At the r2SCAN+rVV10 level, HgCsBrCl<sub>2</sub> [#140] shows a magnetic moment of 0.0 μB/atom.